{"compound": "am-InGaZnO4", "system": "Ga atom (bonded to 4 O; to 5 O without the defect; 2.19 Å from the defect) at an O vacancy (charge +2; the missing O was bonded to 2 In, 1 Ga and 1 Zn; nearest metals Ga at 2.2 Å, Zn at 2.4 Å, In at 2.4 Å, In at 3.0 Å and Zn at 3.4 Å)", "method": "r2SCAN", "remark": "not checked against measurements; a learned potential made the glass; without the cell's charged background, about 0.2 eV higher per unit of positive charge; with the core hole its sign may differ", "initial-state Ga 1s core-level binding energy shift relative to the Ga average in the defect-free film [eV]": 0.15, "initial-state chemical shift of the Ga 1s XPS binding energy from the same atom's defect-free value [eV]": 0.33}